Calculated properties

Q: What does PBE give for SnGe3Se4 (Pm)?
A: The hole mass (harmonic mean over directions) is 0.357 m_e.

Task: estimate the r²SCAN result for tetragonal Ruddlesden-Popper Sr3Hf2O7 (I4/mmm, no. 139).
Answer: hole mass (harmonic mean over directions) 1.450 m_e

Task: estimate the PBE result for Mg4HfN4 (P-43m, no. 215).
Answer: hole mass (harmonic mean over directions) 1.237 m_e, shear modulus (Hill average) 74.64 GPa, Young's modulus (Hill average) 188.1 GPa, elastic constant C11 236.2 GPa and elastic constant C12 77.80 GPa

Task: estimate the PBE result for KLiTa2O6 (R32).
Answer: hole mass (harmonic mean over directions) 2.157 m_e